Calculations on the aqueous cleavage of the Si-N bond of SiF3-N(SiH3)2 (a cluster model of silicon nitride) by F⁻ (4 further explicit waters, etchant at 1 mol/L, associative path) with ωB97M-V/SMD//B3LYP-D4 (remark: this method missed its lab check) yield an electronic energy of the fourth transition state relative to the separated reactants (Si-N breaks) of -111.2 kJ/mol and an electronic energy of the product complex relative to the separated reactants of -128.7 kJ/mol.

Calculations on aqueous-phase Si–N bond cleavage by H2O in the silicon nitride model cluster SiF3-N(SiH3)2 (associative pathway in pure water, 6 extra explicit H2O) with ωB97M-V/SMD//B3LYP-D4 (remark: this method missed its lab check) yield an electronic energy of the fourth transition state relative to the separated reactants (Si-N breaks) of -48.7 kJ/mol and an electronic energy of the product complex relative to the separated reactants of -81.1 kJ/mol.